Computed values

Formula & System & Functional & Normal kinetic energy of TiF at 120.88 fs [eV] \\
\hline
initially bare TiN(100), then modified (added F: 5.6 per nm²) & recoil ejection of TiF from the surface, kick along the outward normal to the group TiF as a whole, which has 5 Ti-N bonds to the surface and whose Ti lies 1.79 Å below the highest atom, 0.71 nm² cell at 0 K, one trajectory after a recoil of 8.993 eV & r2SCAN molecular dynamics & 1.15 \\